Simulation summary

| Compound | Symmetry | System | Theory | Remark | Result |
|---|---|---|---|---|---|
| aqueous [Ru(C2H5O7P2)(OH)(H2O)2] | - | octahedral, triplet, ligand bound by 1 alcohol O and 2 phosphoryl O, protonated at phosphoryl O ×2; ligand, in any protonation state: 1-hydroxyethane-1,1-diphosphonate | B3LYP-D4/C-PCM with no outer waters | - | bond length from Ru to the ligand's alcohol O 1.920 Å; shortest bond length from Ru to the ligand's phosphoryl O 2.001 Å; longest bond length from Ru to the ligand's phosphoryl O 2.038 Å; bond length from Ru to hydroxide 1.899 Å; shortest bond length from Ru to water 2.091 Å; longest bond length from Ru to water 2.112 Å |
| α-Al2O3 | R-3c | C on O's site next to Ga on Al's site, charge +1, spin 1/2, about C1 symmetry, nucleus: O with 4 Al at 1.83 to 1.99 Å, 2.74 Å from the atom with the most spin | r²SCAN on HSE06 geometries | this charge is never the stable one | quadrupole coupling eQVzz/h of ¹⁷O 2.38 MHz; net spin on the atom (in its Voronoi cell) 0.025 electrons |